GeMgRh4Zn2 (P4/mmm) | HSE06 hybrid DFT | D(E) averaged from about 0.4 eV below to about 0.4 eV above EF 0.253 states/eV per atom
Ga3Hf4SiTa4 (P2) | r2SCAN+SOC | D(E) averaged from about 0.4 eV below to about 0.4 eV above EF 0.439 states/eV per atom
La2PdZn (P2_1/m), Al dopant on a Zn site, 1/8 substitution | HISS | D(E) averaged from about 0.4 eV below to about 0.4 eV above EF 0.701 states/eV per atom
Ca2TiPd3Sb4 (C222), P substituting for Sb (site 1 of 3), 1 in 12 | MS-B86bl | D(E) averaged from about 0.4 eV below to about 0.4 eV above EF 0.413 states/eV per atom | spin polarisation of the electronic states near the Fermi level 16.09 %
NbS6Se2W3 (P3m1) | HSE06+D3(BJ) | D(E) averaged from about 0.4 eV below to about 0.4 eV above EF 0.176 states/eV per atom
PdRu3Si3Zr2 (Amm2), neutral vacancy on the Ru sublattice (site 2 of 2), periodic cell with 36 atoms | r2SCAN+SOC | D(E) averaged from about 0.4 eV below to about 0.4 eV above EF 0.489 states/eV per atom
Pd3S (Cmcm) | BEEF-vdW | D(E) averaged from about 0.4 eV below to about 0.4 eV above EF 0.550 states/eV per atom
La5O12Si2 (C2/m) | HSE06 hybrid DFT | D(E) averaged from about 0.4 eV below to about 0.4 eV above EF 0.331 states/eV per atom
Al3Hf2Ir (R-3m), neutral vacancy on the Ir sublattice, periodic cell with 24 atoms | r2SCAN meta-GGA | D(E) averaged from about 0.4 eV below to about 0.4 eV above EF 0.639 states/eV per atom
CuS4Zr2 (I4_1/amd) | rSCAN | D(E) averaged from about 0.4 eV below to about 0.4 eV above EF 0.379 states/eV per atom
BiIn10Sn4 (I4/m), Si dopant on an In site (8-fold site), 1/20 substitution | DFT (PBEsol) | D(E) averaged from about 0.4 eV below to about 0.4 eV above EF 0.457 states/eV per atom
CuSc4Te (P2_1/m), I dopant on a Te site, 1/4 substitution | MGGAC | D(E) averaged from about 0.4 eV below to about 0.4 eV above EF 0.853 states/eV per atom